Calculated properties

According to r2SCAN+rVV10, intermetallic BaMg4Pt in Cmcm has a net magnetic moment μ of 0.00 Bohr magnetons per atom.
At the r2SCAN meta-GGA level, HfC2N4 in C2/c shows a net magnetic moment μ of 0.00 Bohr magnetons per atom.
According to r2SCAN+rVV10, silver scandium sulfide (AgScS2) in P63mc has a net magnetic moment μ of 0.00 Bohr magnetons per atom.
According to r2SCAN meta-GGA, lanthanum cobalt hydride (LaCo2H6) in Cmmm has a net magnetic moment μ of 0.00 Bohr magnetons per atom.
At the DFT (PBE) level, L21 SnMnCo2 shows a net magnetic moment μ of 1.26 Bohr magnetons per atom. When it is measured, the saturation moment per atom is 1.27 μB.
According to r2SCAN+rVV10, BaGe2As2 in P42mc has a net magnetic moment μ of 0.00 Bohr magnetons per atom.
According to r2SCAN+rVV10, lithium osmium boride (LiOsB) in P4/nmm has a net magnetic moment μ of 0.00 Bohr magnetons per atom.
According to r2SCAN meta-GGA, Li5Na3Si2O8 in Cc has a net magnetic moment μ of 0.00 Bohr magnetons per atom.
According to DFT (PBEsol), lithium calcium germanide (LiCaGe2) in Pnma has a net magnetic moment μ of 0.00 Bohr magnetons per atom.
According to rev-vdW-DF2, Sn2TaMoS4 in P-6m2 has a net magnetic moment μ of 0.00 Bohr magnetons per atom.
According to r2SCAN meta-GGA, rubidium potassium copper hydride (RbKCu2H4) in C2 has a net magnetic moment μ of 0.00 Bohr magnetons per atom.
According to r2SCAN meta-GGA, SrGeSb in Cmcm has a net magnetic moment μ of 0.00 Bohr magnetons per atom.
According to DFT (PBEsol), hafnium palladium hydride (Hf2PdH2) in I4/mmm has a net magnetic moment μ of 0.00 Bohr magnetons per atom.
At the r2SCAN meta-GGA level, ZnSi2O5 in Cccm shows a net magnetic moment μ of 0.00 Bohr magnetons per atom.
According to r2SCAN+rVV10, CsTlTe3 in Imm2 has a net magnetic moment μ of 0.00 Bohr magnetons per atom.
According to r2SCAN meta-GGA, rubidium calcium tin oxide (Rb2CaSn3O8) in R-3m has a net magnetic moment μ of 0.00 Bohr magnetons per atom.
At the rev-vdW-DF2 level, Na2ZrBr6 in P-31m shows a net magnetic moment μ of 0.00 Bohr magnetons per atom.
According to r2SCAN meta-GGA, BiLa2O4Cl in P4mm has a net magnetic moment μ of 0.00 Bohr magnetons per atom.
At the r2SCAN meta-GGA level, K4GeO4 in I-42m shows a net magnetic moment μ of 0.00 Bohr magnetons per atom.
According to r2SCAN+rVV10, Ca3PbSe4 in I4/mmm has a net magnetic moment μ of 0.00 Bohr magnetons per atom.
According to r2SCAN meta-GGA, actinium beryllium oxide (Ac2BeO4) in Pnma has a net magnetic moment μ of 0.00 Bohr magnetons per atom.
According to r2SCAN+rVV10, K3Cu3Bi2 in R-3m has a net magnetic moment μ of 0.00 Bohr magnetons per atom.
At the r2SCAN meta-GGA level, intermetallic ThHf2 in P6/mmm shows a net magnetic moment μ of 0.00 Bohr magnetons per atom.
At the r2SCAN meta-GGA level, ScOCl in Pmmn shows a net magnetic moment μ of 0.00 Bohr magnetons per atom.